Calculated properties

Crystal, Space group, System, Method, Remark, Result
InFeZr2(110) surface, "P4/mmm, tetragonal", 11.1 Å film, rMS-RPBEl, -, density of states within about 0.2 eV of the Fermi level 0.660 states/eV per atom; spin polarisation near the Fermi level 13.73 %; largest spin moment on one atom 1.359 μB
MgSc2Zn, P4/mmm, -, DFT-HSE06, -, density of states within about 0.2 eV of the Fermi level 0.677 states/eV per atom
Ga2AgAu2Sc(11-20) surface, "P-3m1, trigonal", 6.7 Å film, r²SCAN+SOC, -, density of states within about 0.2 eV of the Fermi level 0.523 states/eV per atom
Pt4Rh, -, "(110) surface slab, about 9 Å thick ({210} on the underlying cubic axes)", DFT (LDA), -, density of states within about 0.2 eV of the Fermi level 1.728 states/eV per atom
Ga3Pd2Mg2, -, "(001) surface slab, about 12 Å thick (on the ordered crystal's own axes), with In for the outermost Ga", DFT (LDA), -, density of states within about 0.2 eV of the Fermi level 0.463 states/eV per atom
Al2GaPAs2(100) surface, "Immm, orthorhombic", 7.2 Å film, vdW-DF3-opt2, -, density of states within about 0.2 eV of the Fermi level 0.300 states/eV per atom
NiRh4(110) surface, "I4/m, tetragonal", 12.5 Å film, DFT-PBEsol, -, density of states within about 0.2 eV of the Fermi level 1.645 states/eV per atom
Ni6CoHf2(001) surface, "C2/m, monoclinic", 17.8 Å film, DFT-r2SCAN, -, density of states within about 0.2 eV of the Fermi level 0.897 states/eV per atom; spin polarisation near the Fermi level -32.69 %; largest spin moment on one atom 1.512 μB
NiCo2Fe3, "P3m1, trigonal", -, DFT-HSE06, "not the ground state; doubtful: the cells may be in different spin or electronic states, so their differences needn't come from the stated change", density of states within about 0.2 eV of the Fermi level 0.530 states/eV per atom; spin polarisation near the Fermi level -63.94 %
BiYLa(100) surface, "P4/nmm, tetragonal", 6.9 Å film, DFT (LDA), -, density of states within about 0.2 eV of the Fermi level 1.713 states/eV per atom
SnTaSSe3, "Pm, monoclinic", -, optPBE-vdW, -, density of states within about 0.2 eV of the Fermi level 0.389 states/eV per atom
Pt2YbB(11-20) surface, "P6222, hexagonal", 8.9 Å film, DFT-HSE06, -, density of states within about 0.2 eV of the Fermi level 0.292 states/eV per atom
Ti3Zr2N5(010) surface, "Immm, orthorhombic", 4.4 Å film, r²SCAN+SOC, doubtful, density of states within about 0.2 eV of the Fermi level 0.487 states/eV per atom
Ta2Zr3C5, -, "(100) surface slab, about 14 Å thick ({211} on the underlying cubic axes), with Mo for the outermost Ta", DFT (LDA), -, density of states within about 0.2 eV of the Fermi level 0.352 states/eV per atom
Sn3Pt2MgSr2(010) surface, "Cm, monoclinic", 11.1 Å film, DFT-r2SCAN, -, density of states within about 0.2 eV of the Fermi level 0.412 states/eV per atom
Ga3Y, "Pm-3m, cubic", -, vdW-DF-cx, -, density of states within about 0.2 eV of the Fermi level 0.407 states/eV per atom; mean Fermi velocity 7.667 10⁵ m/s
TbPo, Fm-3m, -, LDA+U, -, density of states within about 0.2 eV of the Fermi level 3.929 states/eV per atom; mean Fermi velocity 0.886 10⁵ m/s; spin polarisation near the Fermi level -86.75 %; largest spin moment on one atom 5.618 μB
NbZr3C2N2(11-20) surface, "P-6m2, hexagonal", 6.3 Å film, r²SCAN+D3(BJ), -, density of states within about 0.2 eV of the Fermi level 0.550 states/eV per atom
ZrFe4Si2, P42/mnm, "(100) surface, 6.8 Å film", DFT-HSE06, -, density of states within about 0.2 eV of the Fermi level 0.367 states/eV per atom; spin polarisation near the Fermi level -23.13 %; largest spin moment on one atom 3.139 μB
Ni4La3Si2(010) surface, "C2/m, monoclinic", 8.0 Å film, DFT (LDA), -, density of states within about 0.2 eV of the Fermi level 0.883 states/eV per atom
Nb3TiC2P2(11-20) surface, "P3m1, trigonal", 8.1 Å film, v2-sregTM, -, density of states within about 0.2 eV of the Fermi level 0.540 states/eV per atom
Hf4CN(110) surface, "I41md, tetragonal", 8.0 Å film, DFT-r2SCAN, -, density of states within about 0.2 eV of the Fermi level 0.624 states/eV per atom
ZnNiIrBa(11-20) surface, "R3m, rhombohedral", 6.4 Å film, DFT-HSE06, "doubtful: the cells may differ in a second way, such as a distortion that only some of them made, so their differences needn't come from the stated change", density of states within about 0.2 eV of the Fermi level 0.514 states/eV per atom
Zn2Ni5As(100) surface, "I4/mmm, tetragonal", 5.4 Å film, DFT-HSE06, -, density of states within about 0.2 eV of the Fermi level 0.463 states/eV per atom
PtPd2Al, I4/mcm, "(101) surface, 6.7 Å film", r²SCAN+SOC, -, density of states within about 0.2 eV of the Fermi level 0.622 states/eV per atom
RhLaGe, -, "(11-20) surface slab, about 8 Å thick (on the ordered crystal's own axes)", DFT (LDA), -, density of states within about 0.2 eV of the Fermi level 0.728 states/eV per atom
Sr2Mg6Zn3, P-62m, "(10-10) surface, 14.7 Å film", DFT-HSE06, doubtful, density of states within about 0.2 eV of the Fermi level 0.526 states/eV per atom
ScNiSn, -, "(100) film, about 10 Å thick, with Ge for the outermost Sn", DFT-r2SCAN, -, density of states within about 0.2 eV of the Fermi level 0.525 states/eV per atom
ReMo2S5Te, "Cm, monoclinic", -, r²SCAN+D3(BJ), -, density of states within about 0.2 eV of the Fermi level 0.380 states/eV per atom
VB, "Pnma, orthorhombic", -, r²SCAN-L, -, density of states within about 0.2 eV of the Fermi level 0.279 states/eV per atom
GaNi2La2(100) surface, "P4/mbm, tetragonal", 3.6 Å film, mBEEF, doubtful, density of states within about 0.2 eV of the Fermi level 0.707 states/eV per atom
PdNb2S4Se2, C2/m, "sheet, 1 layer", r²SCAN+D3(BJ)-ATM, -, density of states within about 0.2 eV of the Fermi level 0.169 states/eV per atom